Computed values

When triclinic Al3In3P5As (space group P1) is calculated with GGA-PBE, the density ρ is 3.799 g/cm^3, the average nearest-neighbour interatomic distance is 2.433 Å, the lattice parameter a is 7.031 Å, the b-axis lattice constant is 7.031 Å, the cell parameter along the c axis is 7.809 Å and the average distance from In to its 4 nearest neighbors is 2.578 Å.
When monoclinic In2Al5AsSb3P3 (space group Cm) is calculated with GGA-PBEsol, the density ρ is 4.184 g/cm^3, the average nearest-neighbour interatomic distance is 2.486 Å, the lattice parameter a is 18.12 Å, the b-axis lattice constant is 4.168 Å, the cell parameter along the c axis is 10.16 Å and the β (conventional cell) is 111.8 degrees.
When orthorhombic NbMo2WSe8 (space group Pmm2) is calculated with r²SCAN+D3(BJ), the density ρ is 7.326 g/cm^3, the average nearest-neighbour interatomic distance is 2.537 Å, the lattice parameter a is 3.344 Å, the b-axis lattice constant is 12.88 Å, the cell parameter along the c axis is 5.793 Å and the average distance from Mo to its 6 nearest neighbors is 2.537 Å.
We ran GGA-PBEsol on trigonal ordered Ta0.5Nb0.5N (space group P321) and found that its density ρ is 11.18 g/cm^3, its average nearest-neighbour interatomic distance is 2.073 Å, its lattice parameter a is 5.182 Å, its cell parameter along the c axis is 5.783 Å, its average distance from Ta to its 3 nearest neighbors is 2.110 Å and its average distance from Nb to its 3 nearest neighbors is 2.112 Å.
We ran r²SCAN on tetragonal K2WBr5Cl (space group I4mm) and found that its density ρ is 4.247 g/cm^3, its average nearest-neighbour interatomic distance is 2.732 Å, its lattice parameter a is 7.376 Å, its cell parameter along the c axis is 10.02 Å, its mean nearest-neighbour distance of Cl is 2.356 Å and its mean nearest-neighbour distance of Br is 2.528 Å.
We ran r²SCAN on monoclinic Zr3NbW2N6 (space group Cm) and found that its density ρ is 9.854 g/cm^3, its average nearest-neighbour interatomic distance is 2.205 Å, its lattice parameter a is 15.49 Å, its b-axis lattice constant is 3.085 Å, its cell parameter along the c axis is 5.771 Å and its β (conventional cell) is 90.23 degrees.
When monoclinic PbSi2CGe2 (space group Cm) is calculated with r²SCAN, the density ρ is 5.807 g/cm^3, the average nearest-neighbour interatomic distance is 2.218 Å, the lattice parameter a is 17.12 Å, the b-axis lattice constant is 3.630 Å, the cell parameter along the c axis is 7.936 Å and the β (conventional cell) is 102.7 degrees.
We ran GGA-PBEsol on tetragonal Ag6InSn (space group P4/mmm) and found that its density ρ is 10.17 g/cm^3, its average nearest-neighbour interatomic distance is 2.932 Å and its average distance from Ag to its 12 nearest neighbors is 2.940 Å.
We ran GGA-PBEsol on tetragonal RbGaO2 (space group I41/amd) and found that its density ρ is 4.270 g/cm^3, its average nearest-neighbour interatomic distance is 2.221 Å and its average distance from Ga to its 4 nearest neighbors is 1.808 Å.
When Be4SeS3 (space group P-43m) is calculated with GGA-PBE, the density ρ is 2.886 g/cm^3, the average nearest-neighbour interatomic distance is 2.136 Å, the lattice parameter a is 4.953 Å, the average distance from Se to its 4 nearest neighbors is 2.204 Å and the average distance from S to its 4 nearest neighbors is 2.126 Å.
We ran GGA-PBEsol on monoclinic SnGeSi10 (space group Pm) and found that its density ρ is 3.066 g/cm^3, its average nearest-neighbour interatomic distance is 2.375 Å, its lattice parameter a is 5.537 Å, its b-axis lattice constant is 3.921 Å, its cell parameter along the c axis is 11.78 Å and its β (conventional cell) is 90.07 degrees.
We ran GGA-PBE on monoclinic Mg2Zn2H5F3 (space group Cm) and found that its density ρ is 3.216 g/cm^3, its average nearest-neighbour interatomic distance is 1.842 Å, its lattice parameter a is 6.707 Å, its b-axis lattice constant is 6.143 Å, its cell parameter along the c axis is 6.054 Å and its β (conventional cell) is 92.08 degrees.